DFT results

Crystal, Symmetry, Theory, E_form [eV atom⁻¹]
Ta2Bi4PbO11Te, Pmc2_1, r2SCAN meta-GGA, -1.9
MoK2O2F4, Cm, r2SCAN+rVV10, -2.8
Zn3TeSe2, Cc, r2SCAN+rVV10, -0.7
GaZnMg, P6_3mc, r2SCAN meta-GGA, -0.1